Simulation summary

r²SCAN run on MnCoSn4 (P4/nbm) finished: largest local moment = 3.72 μB, spontaneous magnetization = 0.47 T, magnitude of the spin polarization at the Fermi level = 2 %, energy advantage of parallel spin alignment over the best alternative arrangement = 13 meV per magnetic atom
GGA-PBE run on Nb5Rh3 (P-4m2) finished: calculated density = 9.65 g/cm^3, signed distance to the hull of all other phases (positive above) = 37 meV atom⁻¹, cohesive energy of the solid = 6.83 eV per atom, DOS(EF) = 1.19 per eV per atom